First-principles data

Crystal, Space group, System, Theory, Remark, Result
Cu₂SnS₃, "Cmc2₁, #36", "(100)-oriented surface, slab thickness = 5.7 Å", HSE06, -, "theoretical direct gap Eg,dir 2.083 eV"
ordered Ba₀.₅Sr₀.₅Cd₂, "F-43m, #216", -, PBEsol, -, cell volume per atom 27.6 Å3/atom
Hf₂Pd₂Au, -, "(001) slab, film thickness ~10 Å, plane indexed on the ordered lattice, Ag replacing the outermost Au atoms", PBEsol, -, work function φ 4.27 eV
Ni₉In₂Sb, "P4/mmm, #123", "neutral V_{Ni} defect (site 4 of 4), 48-atom supercell, referenced to the pure elements", SOGGA, doubtful: it includes the strain energy of another functional's geometry, formation enthalpy 1.26 eV